DFT results

Calculations on SnGe (F-43m) with PET-OMat-S (machine-learned potential) yield a GH of 27.00 GPa, a Hill Young's modulus EH of 67.06 GPa and an energy per atom referenced to the C2/m structure of -103.6 meV per atom.

Calculations on Ga3PAs2 (P3m1) (P3m1 ordered phase, 33% dissimilar pairs) with PET-MAD-S 1.6+D3(BJ) (machine-learned potential) yield an energy relative to the P63mc ordering of -0.144 meV per atom.